low-density amorphous InGaZnO$_{4}$ (5.24 g/cm³), O atom (bonded to 1 In, 1 Ga and 2 Zn at 1.94 to 2.17 Å), defect-free, melt-quenched sample 2
functional: LAK on r2SCAN geometries
remark: such values missed their lab check; a learned potential made the glass
¹⁷O C_Q: 1.55 MHz